Task: estimate the PBEsol result for the neutral Mg$_{\mathrm{Ca}}$ defect in Ca$_{2}$MgZn$_{4}$Ge$_{3}$ (No. 115) (30-atom cell).
Answer: mean density of states in a window of roughly ±0.4 eV centred on E$_{F}$ 0.227 states/eV per atom

Task: estimate the mBEEF result for Pt substituting for Pd (site 3 of 4) in CaMg2Pd9 (P4/mmm) (1 in 18).
Answer: mean density of states in a window of roughly ±0.4 eV centred on E$_{F}$ 0.781 states/eV per atom

Task: estimate the HSE06 result for MnFe$_{2}$Pt$_{2}$Ni$_{5}$ (No. 12).
Answer: mean density of states in a window of roughly ±0.4 eV centred on E$_{F}$ 0.279 states/eV per atom, spin polarization around the Fermi energy -32.72 % and maximum local spin moment 3.926 Bohr magnetons

Q: What does PBEsol give for the neutral Mg$_{\mathrm{i}}$ defect in MgSc$_{2}$In (No. 47) (32-atom cell)?
A: The mean density of states in a window of roughly ±0.4 eV centred on E$_{F}$ is 0.896 states/eV per atom.

Q: What does MS-PBEl give for the neutral v$_{\mathrm{Mo}}$ defect in HfTiMoPd (No. 99) (32-atom cell)?
A: The mean density of states in a window of roughly ±0.4 eV centred on E$_{F}$ is 0.752 states/eV per atom.

Task: estimate the SOGGA11 result for the Sc$_{\mathrm{Ca}}$ defect in CaAg$_{2}$In$_{2}$ (No. 69) (1 in 6).
Answer: mean density of states in a window of roughly ±0.4 eV centred on E$_{F}$ 0.435 states/eV per atom

Q: What does optPBE-vdW give for the Al$_{\mathrm{Sc}}$ defect (6-fold site) in Sc$_{7}$Cl$_{12}$ (No. 148) (1 in 14)?
A: The mean density of states in a window of roughly ±0.4 eV centred on E$_{F}$ is 0.729 states/eV per atom.

Task: estimate the HSE06 result for HfFeB$_{4}$ (No. 65).
Answer: mean density of states in a window of roughly ±0.4 eV centred on E$_{F}$ 0.218 states/eV per atom

Task: estimate the r²SCAN+rVV10 result for N substituting for S (site 2 of 3) in NbW3S3Se5 (Pm) (1 in 6).
Answer: mean density of states in a window of roughly ±0.4 eV centred on E$_{F}$ 0.290 states/eV per atom

Task: estimate the HSE06 result for vanadium incorporated on the Ti sublattice (next to 8 Al and 4 Ti) in Ti$_{3}$InAl$_{2}$ (No. 123) (1 in 12).
Answer: mean density of states in a window of roughly ±0.4 eV centred on E$_{F}$ 0.507 states/eV per atom

Task: estimate the HSE06 result for an atomically thin sheet of ordered MoSe$_{0.5}$Te$_{1.5}$.
Answer: mean density of states in a window of roughly ±0.4 eV centred on E$_{F}$ 0.218 states/eV per atom

Q: What does LDA give for the Se$_{\mathrm{Te}}$ defect (3-fold site) in Cr$_{4}$VTe$_{8}$ (No. 164) (1 in 16)?
A: The mean density of states in a window of roughly ±0.4 eV centred on E$_{F}$ is 0.646 states/eV per atom, the spin polarization around the Fermi energy is 68.78 %, the net magnetic moment of the simulation cell (spin only) is 26.25 Bohr magnetons and the maximum local spin moment is 3.008 Bohr magnetons.

Q: What does r²SCAN give for Co substituting for Ir in Ti2IrAl3 (P63/mmc) (1 in 6)?
A: The mean density of states in a window of roughly ±0.4 eV centred on E$_{F}$ is 0.591 states/eV per atom, the spin polarization around the Fermi energy is 12.95 %, the net magnetic moment of the simulation cell (spin only) is 14.61 Bohr magnetons and the maximum local spin moment is 0.997 Bohr magnetons.

Q: What does HLE17 give for Pb substituting for Pt in Pt2B (P63/mmc) (1 in 16)?
A: The mean density of states in a window of roughly ±0.4 eV centred on E$_{F}$ is 0.319 states/eV per atom.

Task: estimate the r²SCAN result for the neutral Al$_{\mathrm{Pd}}$ defect (8-fold site) in Mg$_{3}$Pd$_{4}$Al$_{2}$ (No. 164) (36-atom cell).
Answer: mean density of states in a window of roughly ±0.4 eV centred on E$_{F}$ 0.306 states/eV per atom

Task: estimate the rMS-RPBEl result for the Au$_{\mathrm{Mg}}$ defect (4-fold site) in ordered Mg$_{2.5}$Zn$_{0.5}$Ga (No. 194) (1 in 30).
Answer: mean density of states in a window of roughly ±0.4 eV centred on E$_{F}$ 0.284 states/eV per atom